{"formula": "MgZnTeSe", "sg": "R3m", "xc": "MACE-MPA-0 (machine-learned potential)", "remark": "doubtful: the cell and its end members may not have kept one structure", "alloy formation enthalpy from the R3m parent compounds MgZnSe₂ and MgZnTe₂ [meV per atom]": 76.14}
{"formula": "Mg₂Zn₂Te₃Se", "sg": "R3m", "xc": "optB88-vdW", "remark": "doubtful: it includes the strain energy of another functional's geometry", "alloy formation enthalpy from the R3m parent compounds MgZnSe₂ and MgZnTe₂ [meV per atom]": 43.04}